| Crystal | Case | Theory | Remark | Transition level above valence band of In0.5Ga0.5As (-2/-3) [eV] |
|---|---|---|---|---|
| vacancy on the Ga site near the interface of Al₂O₃ and As-terminated In₀.₅Ga₀.₅As (001) | 8.3 Å into the In0.5Ga0.5As from interface 1, the upper As-terminated (001) face of In0.5Ga0.5As against Al2O3, at a site bonded to 4 As | r2SCAN meta-GGA | one site in one model; one charge is only metastable; not converged with the cell's size; the same calculation in HSE06 missed its lab check | 0.34 |